We ran r2SCAN on PbSn<sub>2</sub>HgTe<sub>4</sub> (P2/m) and found that its density of electronic states g(E) within roughly 0.4 eV on either side of the Fermi level is 0.333 states/eV per atom.